Simulation summary

Compound, Space group, System, Functional, Remark, Result, expt.
Ag3AuSe2(10-10), No. 155, 6.3 Å film, r²SCAN, -, IP 5.75 eV, -
PtNi3, R-3m, -, BEEF-vdW, doubtful: it includes the strain energy of another functional's geometry, formation energy per atom 0.05 eV/atom, -
In2GaBNP3, P1, -, r²SCAN, -, bulk modulus B_0 104 GPa, -
monoclinic Y2O3, C2/m, "Ba substituting for Y (site 2 of 3), 1 in 12", PET-OMat-S (machine-learned potential), -, ΔE_sub 4.60 eV, -
BaZnOS (barium zinc oxysulfide), No. 36, -, HSE06@PBE, -, calculated band gap 3.65 eV, BaZnOS (orthorhombic): band gap = 3.9 eV
BaLa3Sr4Zn2, Amm2, -, r²SCAN, -, formation energy per atom -0.07 eV/atom, -
Ca2Pb4SSe3Te2, No. 47, -, DFT-LDA, -, electron effective mass 0.19 m_0, -
N2WZr, No. 187, "O_N (next to 2 W and 3 Zr), 1 in 16", GGA-PBEsol, -, N(E) within ~0.4 eV of E_F 0.387 states/eV per atom, -
KGeCl3, P21/m, "Sb substituting for Ge, 1 in 6", GGA-PBEsol, -, ΔE_sub 1.30 eV, -
Cd5Se2Te3(100), No. 44, 4.5 Å film, r²SCAN, -, IP 5.76 eV, -
MoP2V, No. 164, -, PET-MAD-S 1.6 (machine-learned potential), without LO-TO splitting, highest Γ-point phonon frequency 439 cm^-1, -
IrSn2, No. 225, -, r²SCAN, -, N(E) within ~0.4 eV of E_F 0.405 states/eV per atom, -
Ag2BInSe4, No. 82, -, GGA-PBEsol, -, cell volume per atom 22.8 A^3/atom, -
MnNi5, -, "(10-10) film, about 7 Å thick ({11-20} on the underlying hexagonal axes)", GGA-PBEsol, -, lattice parameter a 4.023 Å; unit cell dimension b 4.283 Å; average nearest-neighbor distance 2.406 Å; thickness excluding van der Waals radii 6.058 Å, -
Cr3ScW2, No. 8, -, r²SCAN+rVV10, -, cell volume per atom 14.2 A^3/atom, -
Hg2MgSe3, No. 8, -, GGA-PBEsol, -, cell volume per atom 28.0 A^3/atom, -
NbAu2, P6/mmm, "Co substituting for Nb, 1 in 9", GGA-PBEsol, doubtful, ΔE_sub 2.11 eV, -
Ni2SSe3, C2/m, -, r²SCAN+D3(BJ), -, N(E) within ~0.4 eV of E_F 0.435 states/eV per atom, -
orthorhombic beryllium silicon nitride, No. 33, "Pd_Be, 1 in 8", DFT-LDA, -, total spin moment per cell 1.93 Bohr magnetons; maximum local spin moment 0.943 Bohr magnetons, -
InAl2P2As, Cm, -, GGA-PBEsol, -, calculated E_g^dir 1.592 eV, -
Fe6Ni2Pt(100), No. 12, 10.5 Å film, AM05, doubtful: it includes the strain energy of another functional's geometry, surface formation energy 3.42 J m⁻², -
B2V3(100), No. 127, 8.5 Å film, r²SCAN, -, work function φ 4.12 eV, -
HfO2TiZr2, No. 6, -, MACE-MPA-0 (machine-learned potential), -, cell volume per atom 15.0 A^3/atom, -
LaNi2ScSn2(10-10), No. 164, 15.3 Å film, r²SCAN+SOC, doubtful: it includes the strain energy of another functional's geometry, surface formation energy 1.64 J m⁻², -
Ag8Y3(100), No. 12, 9.1 Å film, HSE, -, calculated band gap 0.00 eV, -
P2Rh5Y2, No. 123, -, r²SCAN+SOC, -, N(E) within ~0.4 eV of E_F 0.452 states/eV per atom, -
SrLaGa2, P-1, "neutral Ga-on-La antisite, 32-atom cell", r²SCAN, -, average displacement of first-nearest-neighbor atoms away from the defect site 0.053 Å; largest atomic shift in the host crystal 0.324 Å, -
Mg3S2Se, Immm, -, MS-PBEl, -, cell volume per atom 18.9 A^3/atom, -
Al3Co2PdZr3, No. 157, "neutral Pd_Al, 27-atom cell, from the pure elements", SevenNet-l3i5 (machine-learned potential), doubtful: it relaxed to a cell whose proportions differ from the given one's by over 8%, E_form 0.05 eV, -
GeO6Ti2, No. 136, -, r²SCAN, -, cell volume per atom 10.1 A^3/atom, -
LaMnFeSi2, I-4m2, "(100) surface, 5.9 Å film", GGA-PBEsol, -, surface formation energy 1.93 J m⁻², -
Cd3HgTe6Zn2, No. 156, "neutral Cu_i, 36-atom cell, from the pure elements", r²SCAN, doubtful: it includes the strain energy of another functional's geometry, E_form 2.09 eV, -